compound & space group & method & result \\
\hline
V2PdN & Pmmn & r2SCAN & volume 11.6 Å^3/atom \\
Gd3AlVS7 & P6_3 & r2SCAN & electron effective mass m* 9.10 m₀ \\